Computed values

DFT-HSE06 gives an antimony substitutional on tin in SnPb4S4Se (C2, No. 5) (1 in 5) a calculated gap between filled and empty levels of 0.000 eV.